Simulation summary

formula; system; theory; eQV_zz/h (⁶⁷Zn) [MHz]; atomic spin population (Voronoi partitioning) [electrons]
B4 ZnO; Zn-site Ru (RuZn), charge 0, spin 2, about Cs symmetry, nucleus: Zn with 4 O at 1.96 to 1.98 Å, 3.13 Å from the atom with the most spin, mean of 2 alike; PBEsol on HSE06 geometries; 7.28; 0.010